At the DFT-PBEsol level, wurtzite GaN co-doped with Zn (8.33% of cation sites) and Si (8.33% of cation sites) ((0001) film at +2% biaxial strain, one quasi-random Ga40Zn4Si4N48 cell, uniform polarization reversal through the layered hexagonal structure) (remark: the same calculation in r2SCAN+rVV10 missed its lab check; real films switch at far lower fields) shows an intrinsic coercive field from max. dE/dP along the path, forward switching of 35.5 MV/cm and an intrinsic switching field from the maximum slope of the energy path, backward of 35.0 MV/cm.
According to rev-vdW-DF2//r2SCAN+rVV10, CO2 on GaN(0001) with 75% of top Ga sites capped by NH2 and 25% by NH3 (coverage 0.95 per nm², intact) (remark: not checked against measurements; the slab has an unscreened polarization field; at best metastable, as a reacted form is lower in r2SCAN+rVV10) has an adsorption energy (negative if bound) of -0.18 eV.
At the DFT (r2SCAN) level, an In atom (bonded to 5 O; 3.96 Å from the defect) at an O vacancy holding one H (charge -1; as H on metal; the missing O was bonded to 1 In and 2 Ga; nearest metals In at 1.8 Å, Ga at 1.8 Å, Ga at 2.4 Å, Ga at 3.2 Å and Ga at 3.3 Å) in amorphous In-Ga-Zn-O (In:Ga:Zn = 1:4:1) (remark: such values missed their lab check, which had only other elements; a learned potential made the glass; metals trap two of the electrons, and in HSE06 such forms are almost never as stable as charge +1) shows a ¹¹⁵In NQCC (C_Q) of -147 MHz and an EFG asymmetry parameter η of 0.67.
At the hybrid DFT (HSE06) level, interstitial O in Al4Sb3As (P-43m) (an ordered alloy) (remark: a lower state may be missing; a charge may not be stable; a further charge may be stable; this method missed its lab check) shows a most positive stable charge of 1 e.